Simulation summary

SnSO4 (space group P21/m) by r²SCAN+rVV10 -> energy of formation -1.5 eV/atom; vs observed: SnSO4 (Pnma): formation enthalpy = -887 kJ/mol (298.15 K)
AcSbTe (space group P4/nmm) by rev-vdW-DF2 -> density 7.85 g/cm³, energy above competing phases -103 meV/atom, states at Fermi level 0.25 per eV per atom
TaN (space group I41md) by r2SCAN -> density 15.02 g/cm³, energy above competing phases 60 meV/atom, cohesive energy 7.67 eV/atom; vs observed: TaN (hexagonal, P-62m): cohesive energy = 7.8 eV per atom (atomization enthalpy at 298 K, thermochemical cycle); TaN (phase not stated): density = 13800 kg/m³
CsSnTaS5 (space group P1) by r²SCAN+rVV10 -> static permittivity 12
CsHf₂O₃(OH)₃ (space group No. 146) by r2SCAN -> net moment 0.0 μB/atom
Hg2(OH)F3·H2O (space group Pm) by r²SCAN+D4 -> net moment 0.0 μB/atom
6H hexagonal perovskite Ba₃SrTa₂O₉, gap: G0W0, wavelength: 233, thickness: 500 by G₀W₀@r²SCAN -> calculated band gap by G0W0 to which the spectrum is moved 6.40 eV
AcAgBi₂ (space group No. 139) by r2SCAN -> calculated band gap 0.0 eV
Th₂RhAu (space group No. 38) by r2SCAN -> energy of formation -0.8 eV/atom
CsTlCl₂ (space group No. 225) by r²SCAN, of the electrons alone, at long wavelengths -> birefringence 0.000, refractive index 1.923
HgF·H₂O (space group No. 65) by HSE06 -> calculated band gap 3.5 eV
Tl₂SrO₂ (space group No. 164) by HSE06 -> calculated least direct gap 2.69 eV, density 8.07 g/cm³, energy above competing phases -27 meV/atom
LiCu₂As (space group No. 225) by PBEsol -> energy of formation -0.2 eV/atom
TbAgSe₂ (space group No. 19), temperature: 300 by r2SCAN -> lattice thermal conductivity in its best direction at 300 K by the Boltzmann equation in r2SCAN 0.86 W/(m K), mean lattice thermal conductivity with one isotope of each element at 300 K by the Boltzmann equation in r2SCAN 0.80 W/(m K), share of the heat-carrying phonons' scattering that is by four-phonon collisions at 300 K by the Boltzmann equation in r2SCAN 16 %, free path beyond which half of the heat is carried at 300 K by the Boltzmann equation in r2SCAN 23.6 nm
Mg₂GaSbO₆ (space group No. 146) by HSE06 -> calculated band gap 4.5 eV
rhombohedral KIO3 (space group R3m) by HSE06 (remark: without LO-TO splitting) -> top optical phonon 788 cm-1